compound & case & theory & remark & QTAIM charge of the Pt atom with the defect in the +4 charge state [e] & QTAIM charge of the Pt atom with the defect in the +2 charge state [e] & QTAIM charge of the Pt atom with the defect in the +1 charge state [e] & QTAIM charge of the Pt atom with the defect in the 0 charge state [e] & QTAIM charge of the Pt atom with the defect in the -2 charge state [e] \\
\hline
cubic O3SrTi & point defect Pt_Ti & DFT (r2SCAN) & this charge state isn't settled & 2.03 & 1.94 & 1.86 & 1.68 & 1.21 \\